Simulation summary

Within LAK, B5N4P (space group Imm2) is found to have a computed band-gap energy of 1.1 eV.
Within MGGAC, a MoFe2Al(1 1 0) slab (space group Fm-3m) (film 10.2 angstroms in thickness) (remark: not the ground state; doubtful) is found to have a computed band-gap energy of 0.0 eV.
a Mg2SiO4(0 1 0) slab (space group Fddd) (film 7.0 angstroms in thickness) was studied in optB88-vdW, where its computed band-gap energy equals 3.4 eV. In experiments on bulk Mg2SiO4 (forsterite, Pnma), the band gap is 8.7 eV (300 K, normal-incidence specular reflectance).
Within vdW-DF2, a (11-20) film of IrB (about 14 Å thick, with Rh for the outermost Ir) is found to have a computed band-gap energy of 0.0 eV.
The (10-11) surface of PtNi2Sn4 (space group R-3m) (10.7 Å film) was studied in HSE06, where its computed band-gap energy equals 0.0 eV.
Zr2Nb3MoN6 (space group Amm2) was studied in HSE06, where its computed band-gap energy equals 0.0 eV.
Within HSE06+D3, a 2D form of TeSe2 (space group R-3m) (2-layer) is found to have a computed band-gap energy of 0.7 eV.
Within HSE06, La8Bi2AsP3Te2 (space group C2/m) is found to have a computed band-gap energy of 0.0 eV.
Within WC, a Hf3NbCN2(0 1 0) slab (space group Imm2) (film 11.3 angstroms in thickness) is found to have a computed band-gap energy of 0.0 eV.
Within HSE06, the (10-10) surface of Sc4Ni2ZnGa (space group R-3m) (5.3 Å film) is found to have a computed band-gap energy of 0.0 eV.
Ti4IrCo (space group P4/mmm) was studied in r2SCAN, where its computed band-gap energy equals 0.0 eV.
Y2Te3 (space group Fddd) was studied in HISS, where its computed band-gap energy equals 1.5 eV.